DFT results

Crystal & Case & Theory & Remark & Result \\
\hline
m-HfO2 & interstitial Be diffusion, path: the lowest for long-range travel along one line, charge +2 & HSE & a rival form or path lies close; not checked against measurements & lowest principal value of the migration dipole tensor, P_saddle − ⟨P_ground⟩ with the ground state averaged over its orientations (positive when it dilates the lattice) -5.6 eV; middle principal value of the elastic dipole difference between the transition state and the orientational average of the ground state, positive for expansion 2.9 eV; ΔP_max, largest principal elastic dipole of the transition state after subtracting the orientation-averaged ground-state dipole (positive for dilatation of the crystal) 9.9 eV \\
amorphous multicomponent oxide with In, Ga and Zn cations in a mole ratio of 2:2:1 & O atom (neighbours In at 2.08 Å (which has 5 O), In at 2.08 Å (6 O), In at 2.11 Å (5 O); 2.6 Å from the defect) at interstitial H (charge -1; as H on metal; nearest metals In at 1.9 Å, In at 2.0 Å, Ga at 2.6 Å, Ga at 3.1 Å and In at 3.1 Å) & LAK ΔSCF on r²SCAN geometries & not checked against measurements; a learned potential made the glass; usually not the lowest form at this charge; without the cell's charged background, about 0.2 eV higher per unit of positive charge & O 1s binding energy relative to the average for oxygen in the defect-free film -0.60 eV \\
amorphous multicomponent oxide with In, Ga and Zn cations in a mole ratio of 2:1:1 & O atom (neighbours Ga at 1.89 Å (which has 4 O), Zn at 1.90 Å (3 O), Ga at 1.93 Å (4 O); 2.42 Å from the defect) at an O vacancy (charge +1; the missing O was bonded to 1 In, 2 Ga and 1 Zn; nearest metals Ga at 1.8 Å, Ga at 1.9 Å, In at 2.2 Å, Zn at 2.2 Å and In at 3.7 Å) & HSE06 on r²SCAN geometries & a learned potential made the glass; this form is never the stable one in HSE06 & s-orbital spin population in the atom's PAW sphere 0.007 electrons; p contribution to the atom's net spin in its projector augmented-wave (PAW) sphere 0.039 electrons \\
the reaction Ti(N(CH3)2)Cl* → TiCl* + N(CH3)2* on Al-terminated Al3Ti(110) & - & r²SCAN+rVV10//rev-vdW-DF2 & this method puts whole depositions too far uphill; may include the slab's own magnetism; the program warned about an electronic state & ΔE of reaction with adsorbates at infinite separation 0.37 eV \\
a free-standing (111) film of 2 cation layers cut from brookite (Pbca) TiO2 & indexed on a 9.2 × 5.4 × 5.1 Å cell, bare & one-shot HSE06 on r²SCAN+rVV10 orbitals and geometries & not checked against measurements; one-shot gaps come out too wide in this compound; the k-mesh can miss a band edge & EA (bulk band edge, higher-vacuum-level surface) 3.86 eV; electron affinity χ of the lower-E_vac face, referenced to the bulk conduction band minimum 3.75 eV \\
amorphous Al2O3 with 7.2 OH per 100 Å² of surface & reaction Mo(C6H6)2 → Mo(C6H6)* + C6H6 at a full inhibitor layer of acetic acid (bound by AcOH + OH* → C2H3O2* + H2O; 5.4 per nm²), less one molecule per cell,, 1.11 nm² cell & r²SCAN+rVV10 & not checked against measurements; a structure isn't fully relaxed; one patch of a glass that a learned potential made; the reference layer relaxed to a lower form; the separated products may be too high; the slab has a lower form & reaction energy from the separated reactants to the separated products 2.23 eV \\
inward diffusion of N at the W(110) surface & 1.8 N atoms/nm², from its most stable site on the surface to that up to 2.15 Å deep & BEEF-vdW + harmonic transition-state theory on rescaled rev-vdW-DF2 geometries and vibrations & - & decadic logarithm of the 200 °C rate coefficient in s⁻¹ -17.2; decadic logarithm of the 300 °C rate coefficient in s⁻¹ -11.9; decadic logarithm of the 400 °C rate coefficient in s⁻¹ -8.3 \\
V_Ir at the fcc Ir(331) surface & in a larger cell of 180 sites, ideal cut & r²SCAN & not checked against measurements & E_f (relative to bulk) 0.80 eV \\
neutral Se atom interacting with a neutral Cd atom in vacuum & lowest electronic state found, head-on collision, by centre-of-mass energy & scalar-relativistic ωB97M-V & not checked against measurements & r_min at 1 eV 1.955 Å; r_min at 3 eV 1.835 Å; r_min at 10 eV 1.630 Å; r_min at 30 eV 1.396 Å; r_min at 100 eV 1.127 Å; r_min at 300 eV 0.899 Å \\
decomposition of the NbH adsorbate to Nb and H adatoms on silicon-terminated NbSi2(10-12) & - & harmonic transition-state theory on optB88-vdW//rev-vdW-DF2 & the same calculation in rev-vdW-DF2 missed its lab check on barriers; the surface itself rearranges & log10 k_f(200 °C) in s⁻¹ 7.9; log10 k_f(300 °C) in s⁻¹ 8.8; log10 k_f(400 °C) in s⁻¹ 9.5; log10 k_b (s⁻¹ per site, unit coverages) at 300 °C 8.7 \\
the aqueous cleavage of the Ge-H bond of Ge(SiH3)(OH)2-H (a cluster model of SiGe) by F⁻ & 3 further explicit waters, etchant at 1 mol/L, associative path & DLPNO-CCSD(T)/CBS//B3LYP-D4 plus ωB97M-V/SMD solvation & this method missed its lab check; ωB97M-V's barriers for Ge and SiGe are far above those from measured etch rates & maximum Gibbs energy rise from the reactants or any minimum to a later transition state at 25 °C 144.2 kJ mol⁻¹; per-bond log10 TST rate (rate in s⁻¹) for 1 M etchant at T = 25 °C -12.5 \\
amorphous form of InGaZnO4 & Zn atom (neighbours O at 1.91, 1.98, 1.98 and 2.09 Å; nearest metal Zn at 2.98 Å; 2.79 Å from the defect) at interstitial H (charge +1; as a hydroxyl; nearest metals In at 2.4 Å, In at 2.7 Å, Zn at 2.8 Å, Ga at 2.8 Å and In at 2.9 Å) & r²SCAN & such values missed their lab check; a learned potential made the glass & C_Q(⁶⁷Zn) -24.7 MHz; EFG asymmetry parameter η 0.40 \\
amorphous SiO2 with 4.1 OH per 100 Å² of surface & reaction O-H* + Mo(MeCp)(CO)2(NO) → O-Mo(CO)2(NO)* + MeCpH (Mo(MeCp)(CO)2(NO) = dicarbonyl(methylcyclopentadienyl)(nitrosyl)molybdenum), 1.45 nm² cell, gas at 10 Pa & transition-state theory on r²SCAN+rVV10 & this method missed its lab check on sticking probabilities; one patch of a glass that a learned potential made; the slab has a lower form & Arrhenius activation energy for reaction from the adsorbed state (250 °C) 1.77 eV; log10(ν / s⁻¹) of the reaction out of the adsorbed state at 250 °C 14.2; decadic logarithm of the rate coefficient in s⁻¹ for reaction out of the adsorbed state at 250 °C -2.9; common logarithm of the rate coefficient for the reverse process (per second) at 250 °C 3.2; log10 of the reaction probability per surface collision at 250 °C -11.8 \\
solid Cu2(C6H10)2(C2O4) (C6H10 has SMILES CCC#CCC, C2O4 has SMILES O=C([O-])C(=O)[O-]) & molecular crystal, space group P21/c, 2 formula units per primitive cell & rev-vdW-DF2 & - & mean Cu-O bond length 1.993 Å; mean Cu-C bond length 1.938 Å; shortest intermolecular d(C···C) 3.20 Å; shortest intermolecular d(H···H) 2.20 Å; closest intermolecular O···H contact 2.58 Å; shortest intermolecular d(Cu···Cu) 3.15 Å \\
the reaction SiClI2* → SiClI* + I* on Si-terminated C49-TiSi2(021) (axes a < c < b) & - & harmonic transition-state theory on optB88-vdW//rev-vdW-DF2 & the same calculation in rev-vdW-DF2 missed its lab check on barriers; the surface itself rearranges; an adsorbate has partly split; the barrier may be far too high, as the path may not begin at the reactant's lowest pose & log10 k_f(200 °C) in s⁻¹ 8.7; log10 k_f(300 °C) in s⁻¹ 9.4; log10 k_f(400 °C) in s⁻¹ 10.0 \\
polar orthorhombic (Pca21) Hf0.5Zr0.5O2 with Y on 6.25% of the cation sites and compensating vacancies on 1.56% of the O sites & (111) film at +1% biaxial strain, one quasi-random Hf15Zr15Y2O63 cell, single domain, axis 1 the long one and 3 along the polarization as counted from fluorite & r²SCAN & not checked against measurements & stiffness coefficient C11 320 GPa; stiffness coefficient C22 376 GPa; stiffness coefficient C33 376 GPa; stiffness coefficient C23 120 GPa; stiffness coefficient C13 92 GPa; stiffness coefficient C12 121 GPa \\
bare Cu(111) surface & H2O adsorbed on a full inhibitor layer of acetylacetone (enol) (bound by Hacac → C5H7O2* + ½ H2; 2.7 per nm²), 1.48 nm² cell, gas at 10 Pa & transition-state theory on rev-vdW-DF2//r²SCAN+rVV10 & r2SCAN+rVV10 missed its lab check on layers' densities and losses; includes a rearrangement of the surface & log₁₀ of the equilibrium fractional surface coverage of the undissociated molecule at 250 °C, reactions excluded -6.6 \\
Si-I & substitutional Ir impurity, neutral, 1 unpaired electron, 1e20 defects/cm³ & PBEsol (partly with r²SCAN force constants) + T-matrix and Boltzmann transport & the same calculation in r2SCAN missed its lab check; leaves out scattering by the defect's spin or reorientation; rough, as its electronic state depends on the k-points & lattice thermal conductivity reduction at room temperature 69 %; additional thermal resistivity at room temperature 17 m K/kW \\
gaseous PbCl4 & name: lead tetrachloride & ωB97X-D3(BJ) & - & Hirshfeld partial charge on lead 0.58 e; partial charge per Cl atom (Hirshfeld) -0.14 e \\
bilayer of PtSSe (S-Pt-Se from the bottom) on H-MoTe2 in AbA AcB stacking & sites lettered from the bottom, anions in capitals, strained to a common lattice & HSE06-D3(BJ) on r²SCAN+rVV10 geometries & not checked against measurements & electrostatic potential offset between vacuum plateaus (top minus bottom) 679.6 mV \\
La_Hf + V_O complex at the (100)-plane 180° domain wall in Pca2₁ orthorhombic Hf0.5Zr0.5O2 & with the tetragonal pattern reversed and the polar layers in register, cations ordered in planes that alternate along c, charge +1, defect at (0, 0, 0) and (-0.25, -0.25, -0.25) of the non-polar parent's cell, 3-fold O site, one defect per 51 Å² of wall, wall moving with oxygen crossing the cation plane & HSE06 on r²SCAN+rVV10 geometries & not checked against measurements & activation energy for motion of an equal area of pristine domain wall 0.106 eV \\
O interstitial near the amorphous Al2O3/amorphous InGaZnO4 interface & 2.3 Å into the amorphous Al2O3 from interface 1, bonded to 1 Al + 1 In + 1 O at charge +1, bonded to 2 Al + 1 In at charge -2 & HSE & one site in one model & total spin magnetic moment (q = -2) 0.00 μ_B; shortest bond length of the O atom, to Al, charge state -2 1.747 Å; intrinsic atomic orbital charge, O atom, q = -2 -0.89 e \\
formation of SiH3(NH2) and SiF2(NH2)2 from HF and SiF(NH2)2(NHSiH3) in aqueous solution & undissociated molecules at 1 mol/L in pure water, no explicit solvent & PBE0-D3(BJ)/SMD//B3LYP-D4 & checked against only a few measurements; the continuum hydrates HF too weakly & Gibbs free energy change for the reaction at 25 °C -72.6 kJ mol⁻¹ \\
shorted MIM capacitor with a wurtzite Zn0.67Mg0.33O(0001) dielectric and Al(111) electrodes & 8 cation planes thick, ordered alloy with zigzag chains of the rarer cation, fcc Al strained to fit the film, single domain & LDA on r²SCAN+rVV10 geometries & the same calculation in HSE06 missed its lab check; an electrode reconstructed; an interface reacted; carriers spilled into the film in r2SCAN+rVV10, so barriers and fields reflect a pinned band edge, not the interface & electron Schottky barrier height with polarization pointing away from the interface -0.47 eV; electron barrier height for polarization directed toward the interface -0.50 eV; depth of the valence-band maximum below the electrode Fermi level (P away from the interface) 2.12 eV; E_F − E_V at the interface that the polarisation points towards 2.15 eV \\